subsurface O interstitial in Ru(0001), 9 O adatoms per cell (15.7 nm⁻²), the most weakly bound one moved to its preferred subsurface site no deeper than 2.15 Å while the rest remain adsorbed | rev-vdW-DF2 | largest displacement of a host atom (in the cell, from all its O atoms together): 0.66 Å | strain energy of the host lattice (in the cell, from all its O atoms together): 3.41 eV
regular Si-N bond near the interface of nitrided SiO2 on Si0.75Ge0.25(110) strained to Si, 0.2 Å into the amorphous SiO2 from interface 1, total charge 0, reaction: Si-N + H2 → Si-H + H-N | DFT-HSE06 (remark: one path at one site in one model; may include a change elsewhere in the stack; not checked against measurements) | forward barrier: 1.06 eV | reverse barrier: 1.90 eV | reaction energy (final less initial state): -0.84 eV
amorphous oxide with a metal composition of In:Ga:Zn = 2:3:1, O atom (neighbours Zn at 2.03 Å (which has 5 O), In at 2.11 Å (6 O), In at 2.12 Å (5 O), In at 2.34 Å (6 O)), quenched sample no. 7, free of defects, convolved with a 1 eV broadening function, energies calibrated on the observed peak of ZnO | r²SCAN with a full core hole (remark: not checked against measurements; a learned potential made the glass) | peak cross-section of the O K-edge absorption (1st of 3 peaks): 1.08 Mb | peak cross-section of the O K-edge absorption (2nd of 3 peaks): 0.90 Mb | peak cross-section of the O K-edge absorption (3rd of 3 peaks): 0.33 Mb
wurtzite GaN (P63mc), Mn on Ga's site, charge +1, spin 3/2, about Cs symmetry, nucleus: Ga with 4 N at 1.93 to 1.95 Å, 3.23 Å from the atom with the most spin, mean of 2 alike | PBEsol on HSE06 geometries | quadrupole coupling eQVzz/h of ⁶⁹Ga: 7.26 MHz | net spin on the atom (in its Voronoi cell): 0.017 electrons
cubic yttria (#206), substitutional Zn impurity at the Y site, at the Y site with 6 O neighbors (average distance 2.28 Å), spin moment 0 μB in the -1 charge state and 1 μB in the -2 charge state | HISS (remark: it has rearranged away from the named sites; one charge is never the lowest (negative U); the host itself traps this carrier about as well; this method missed its lab check) | transition level above valence band (-1/-2): 6.27 eV | transition level below conduction band (-1/-2): 0.15 eV
Si on C's site near the interface of nitrided SiO2 on the polar faces of 4H-SiC, 0.7 Å into the 4H-SiC from interface 1, the Si face, (0001), of 4H-SiC against nitrided SiO2, at a site bonded to 4 Si | DFT-HSE06 (remark: one site in one model; includes a wider rearrangement of the stack; this method missed its lab check) | effective correlation energy U (charge +1): 1.33 eV
monoclinic hafnia, substitutional In impurity at the Hf site complexed with H in an interstitial position, net magnetization 1 μB (q = -1), 0 μB (q = -2), metastable geometry for q = -1 | DD-r²SCAN (remark: one charge is never the lowest (negative U); the pair isn't bound at some charges; such values missed their lab check) | relaxation energy (charge -1, from the geometry of charge -2): 1.77 eV | Huang Rhys factor (charge -1, from the geometry of charge -2): 53 | effective phonon energy (charge -1, along the -1/-2 configuration coordinate): 30 meV | relaxation energy (charge -2, from the geometry of charge -1): 2.26 eV | Huang Rhys factor (charge -2, from the geometry of charge -1): 55 | effective phonon energy (charge -2, along the -1/-2 configuration coordinate): 39 meV
Re_Ni substitutional defect in amorphous Ni55W45, averaged over sites | DFT-r2SCAN (remark: not checked against measurements; a learned potential made the glass; only 1 site gave a value; sites were chosen for an easy hop of the host's atom) | barrier to hop into a neighbouring Ni vacancy: 0.42 eV
bare β-Si3N4(0001), N atom (bonded to C and W) of intact adsorbed W(NtBu)2(NMe2)2, coverage 0.67 per nm² | HSE06 ΔSCF on r²SCAN+rVV10 geometries (remark: not checked against measurements; the surface is metastable, as it has a lower form; partly dissociated, with a bond stretched by over 18%; less sure, as electrons probably drifted into a level that the hole pulls down) | core-level N 1s binding-energy shift (relative to N bonded to C and W in gaseous W(NtBu)2(NMe2)2): 1.29 eV
[Fe(CN)(H2O)5]²⁺ + CN⁻ = [Fe(CN)2(H2O)4]⁺ + H2O (aqueous), ligand, in any protonation state: cyanide | PBE0-D3(BJ)/SMD//B3LYP-D4 with no outer waters (remark: the same calculation in ωB97M-V/SMD missed its lab check; the method's mean absolute error on like measurements is 10.0 log units) | log10 of the binding constant at 25 °C: 7.9
amorphous In-Ga oxide (In:Ga = 2:1), Ga atom (bonded to 4 O; 3.93 Å from the defect) at interstitial H (charge +1; as a hydroxyl; nearest metals In at 2.3 Å, In at 2.5 Å, In at 2.8 Å, In at 2.8 Å and In at 2.8 Å) | DFT-r2SCAN (remark: not checked against measurements; a learned potential made the glass; without the cell's charged background, about 0.2 eV higher per unit of positive charge; with the core hole its sign may differ) | initial-state Ga 1s binding-energy shift (relative to its element's mean in the defect-free film): -0.27 eV | initial-state Ga 1s binding-energy shift (relative to the same atom without the defect): -0.07 eV
gaseous LaI3, name: lanthanum triiodide | binary-encounter-Bethe (BEB) theory on G0W0 levels//ωB97X-D3(BJ) (remark: not checked against measurements) | total electron-impact ionization cross section at 70 eV: 22.0 Å² | total electron-impact ionization cross section at 100 eV: 20.0 Å² | total electron-impact ionization cross section at 200 eV: 14.4 Å² | total electron-impact ionization cross section at 500 eV: 7.85 Å² | total electron-impact ionization cross section at 1000 eV: 4.62 Å²
gaseous Mg(NHMe)(NEtMe), name: (ethylmethylamido)(methylamido)magnesium | binary-encounter-Bethe (BEB) theory on G0W0 levels//ωB97X-D3(BJ) (remark: not checked against measurements) | total electron-impact ionization cross section at 50 eV: 20.0 Å² | total electron-impact ionization cross section at 70 eV: 20.8 Å² | total electron-impact ionization cross section at 100 eV: 20.0 Å² | total electron-impact ionization cross section at 200 eV: 15.6 Å² | total electron-impact ionization cross section at 500 eV: 9.01 Å² | total electron-impact ionization cross section at 1000 eV: 5.43 Å²
InN (P63mc) with C on 2.78% of the In sites (8.9×10²⁰ cm⁻³), periodic array of neutral dopants, at the undoped r2SCAN lattice, site symmetry m, no spin-orbit coupling | HSE06 on r²SCAN geometries (remark: this method missed its lab check) | computed change in the band gap on doping (between the host-like band edges): -0.059 eV
hydroxylated anatase TiO2 (001) facet with 4.7 singly coordinated OH groups per nm², surface Ti atom (bonded to 6 O; 1.4 Å below the adsorbate-free surface's top heavy atom; one of 2 alike) beside intact adsorbed butanal, adsorbate coverage of 0.78 per nm² | r²SCAN ΔSCF on r²SCAN+rVV10 geometries (remark: the real surface's full reconstruction is left out; at best metastable, as a reacted form is lower; a bond of the surface opens; less sure for a transition metal in a compound) | core-level Ti 2p3/2 binding-energy shift (relative to the substrate's own line): 0.09 eV | initial-state part of the Ti 2p3/2 shift (relative to the substrate's own line): -0.09 eV | final-state (screening) part of the Ti 2p3/2 shift (relative to the substrate's own line): 0.18 eV
amorphous Ga-Zn mixed oxide with a molar Ga-to-Zn ratio of 5:1, O atom (bonded to 2 Ga and 1 Zn; 3.31 Å from the defect) at an O vacancy (charge 0; the missing O was bonded to 3 Ga; nearest metals Ga at 1.6 Å, Ga at 1.7 Å, Ga at 2.1 Å, Zn at 2.8 Å and Ga at 3.0 Å) | LAK on r²SCAN geometries (remark: such values missed their lab check; a learned potential made the glass) | quadrupole coupling C_Q of ¹⁷O: 4.26 MHz